We ran r2SCAN on the (111) surface of Rh2ZnGe (No. 225) (terminated by half a plane of Rh, with Zn beneath) and found that its vacuum work function is 4.52 eV. When the (10-11) surface of strontium titanium oxide (No. 167) (terminated by half a plane of SrO, with O beneath, from the bulk band edges) is calculated with HSE06, the CBM depth below vacuum is 3.55 eV. When SrTiO3 (Pm-3m) is measured, the electron affinity is 3.9 eV.